Computed values

compound  symmetry  theory  result  measured
ordered Sc0.125Ga0.875N  Cm, no. 8  r²SCAN  directionally averaged linear thermal expansion coefficient αL at 1300 K 6.1 ppm/K  -
cubic Lu2O3  -  r²SCAN  directionally averaged linear thermal expansion coefficient αL at 100 K 2.2 ppm/K; directionally averaged linear thermal expansion coefficient αL at 200 K 4.8 ppm/K; directionally averaged linear thermal expansion coefficient αL at 300 K 6.2 ppm/K; directionally averaged linear thermal expansion coefficient αL at 400 K 6.8 ppm/K; directionally averaged linear thermal expansion coefficient αL at 500 K 7.2 ppm/K; directionally averaged linear thermal expansion coefficient αL at 700 K 7.5 ppm/K  linear thermal expansion coefficient = 8.1 10⁻⁶/K (C-type rare earth, 298 to 933 K, approximate, common value for several rare-earth oxides)
CsCl-type CoAl  -  r²SCAN  directionally averaged linear thermal expansion coefficient αL at 1000 K 11.1 ppm/K; directionally averaged linear thermal expansion coefficient αL at 1300 K 11.2 ppm/K  -
Ag3PSe4  Pmn21, no. 31  r²SCAN  directionally averaged linear thermal expansion coefficient αL at 100 K 20.0 ppm/K; directionally averaged linear thermal expansion coefficient αL at 200 K 22.0 ppm/K; directionally averaged linear thermal expansion coefficient αL at 300 K 23.0 ppm/K  -
TiTa3C4  Pm-3m, no. 221  r²SCAN  directionally averaged linear thermal expansion coefficient αL at 1000 K 7.3 ppm/K; directionally averaged linear thermal expansion coefficient αL at 1300 K 7.4 ppm/K  -
Sc2GeSe  R-3m, no. 166  r²SCAN  directionally averaged linear thermal expansion coefficient αL at 100 K 7.2 ppm/K; directionally averaged linear thermal expansion coefficient αL at 200 K 10.8 ppm/K; directionally averaged linear thermal expansion coefficient αL at 300 K 11.8 ppm/K; directionally averaged linear thermal expansion coefficient αL at 400 K 12.1 ppm/K; directionally averaged linear thermal expansion coefficient αL at 500 K 12.3 ppm/K; directionally averaged linear thermal expansion coefficient αL at 700 K 12.4 ppm/K  -
Zn2TeSe  I-42d  r²SCAN+rVV10  directionally averaged linear thermal expansion coefficient αL at 100 K 4.1 ppm/K; directionally averaged linear thermal expansion coefficient αL at 200 K 6.9 ppm/K; directionally averaged linear thermal expansion coefficient αL at 300 K 7.6 ppm/K; directionally averaged linear thermal expansion coefficient αL at 400 K 7.9 ppm/K; directionally averaged linear thermal expansion coefficient αL at 500 K 8.0 ppm/K; directionally averaged linear thermal expansion coefficient αL at 700 K 8.2 ppm/K  -
hexagonal La2O3  P-3m1  r²SCAN  directionally averaged linear thermal expansion coefficient αL at 1000 K 14.4 ppm/K  -
cubic double perovskite Sr2AlTaO6  -  r²SCAN  directionally averaged linear thermal expansion coefficient αL at 100 K 3.6 ppm/K; directionally averaged linear thermal expansion coefficient αL at 200 K 6.1 ppm/K; directionally averaged linear thermal expansion coefficient αL at 300 K 7.5 ppm/K; directionally averaged linear thermal expansion coefficient αL at 400 K 8.3 ppm/K; directionally averaged linear thermal expansion coefficient αL at 500 K 8.7 ppm/K; directionally averaged linear thermal expansion coefficient αL at 700 K 9.2 ppm/K  linear thermal expansion coefficient = 9 10⁻⁶/K
LaCrTeO6  P-31c, no. 163  r²SCAN+U  directionally averaged linear thermal expansion coefficient αL at 1300 K 5.3 ppm/K  -
ZnAl4As4Se  R3m, no. 160  r²SCAN  directionally averaged linear thermal expansion coefficient αL at 100 K 1.4 ppm/K; directionally averaged linear thermal expansion coefficient αL at 200 K 4.1 ppm/K; directionally averaged linear thermal expansion coefficient αL at 300 K 5.2 ppm/K; directionally averaged linear thermal expansion coefficient αL at 400 K 5.6 ppm/K; directionally averaged linear thermal expansion coefficient αL at 500 K 5.8 ppm/K; directionally averaged linear thermal expansion coefficient αL at 700 K 6.0 ppm/K  -
cation-ordered rock-salt Li3NbO4  -  r²SCAN  directionally averaged linear thermal expansion coefficient αL at 100 K 6.9 ppm/K; directionally averaged linear thermal expansion coefficient αL at 200 K 15.7 ppm/K; directionally averaged linear thermal expansion coefficient αL at 300 K 19.4 ppm/K; directionally averaged linear thermal expansion coefficient αL at 400 K 21.0 ppm/K; directionally averaged linear thermal expansion coefficient αL at 500 K 22.0 ppm/K; directionally averaged linear thermal expansion coefficient αL at 700 K 23.0 ppm/K  -
CaV2O5  Pmmn, no. 59  r²SCAN+U  directionally averaged linear thermal expansion coefficient αL at 1000 K 11.8 ppm/K  -
ordered Mg0.75Zn0.25Se  P-43m, no. 215  r²SCAN+rVV10  directionally averaged linear thermal expansion coefficient αL at 1000 K 6.9 ppm/K; directionally averaged linear thermal expansion coefficient αL at 1300 K 6.9 ppm/K  -
Lu3Ga5O12 garnet  -  r²SCAN  directionally averaged linear thermal expansion coefficient αL at 100 K 3.2 ppm/K; directionally averaged linear thermal expansion coefficient αL at 200 K 5.9 ppm/K; directionally averaged linear thermal expansion coefficient αL at 300 K 7.3 ppm/K; directionally averaged linear thermal expansion coefficient αL at 400 K 8.1 ppm/K; directionally averaged linear thermal expansion coefficient αL at 500 K 8.5 ppm/K; directionally averaged linear thermal expansion coefficient αL at 700 K 8.9 ppm/K  -
Sc5Ge3  P63/mcm  r²SCAN  directionally averaged linear thermal expansion coefficient αL at 1000 K 11.8 ppm/K  -